Simulation summary

Crystal	Symmetry	Theory	Energy relative to the composition-weighted average of Y₂Sc₃InN₆ and Ga₂Sc₃InN₆ in their Cm forms [meV/atom]
Ga1 In1 N6 Sc3 Y1	Cm	AM05	8.626